First-principles data

1. ordered AgTe0.25S1.75 (#1), +2.4% isotropic strain within the (001) plane: DD-RSH-CAM computed bandgap 2.75 eV
2. NaCaLaF6 (#143), -1% isotropic strain within the (0001) plane: hybrid DFT (HSE06) computed bandgap 9.72 eV
3. ordered Mg0.2Zn0.8O (#119): N12-SX computed bandgap 2.94 eV [experiment: Mg0.2Zn0.8O (alloy, wurtzite, P63mc): optical gap 3.75 eV (film, 300 K, nominal composition, Mg fraction 0.1725 by EDX, Tauc plot of absorption)]
4. InS (indium monosulfide) (#12): DD-RSH-CAM computed bandgap 1.97 eV [experiment: InS (orthorhombic, Pnnm): band gap 1.9 eV]